Calculated properties

formula; system; theory; remark; reaction energy of ligand uptake [eV]
fluorinated rutile SnO2 (110) facet with 9.3 × 10¹⁴ F atoms/cm²; reaction SnH* + F* + SiH4(g) → SnH2* + SiH3F(g) at a top Sn atom (originally bonded to 5 O and 1 F), surface area of 1.29 nm² per cell; rev-vdW-DF2//r²SCAN+rVV10; "not checked against measurements; a state may be metastable; sensitive to the slab's thickness"; 1.15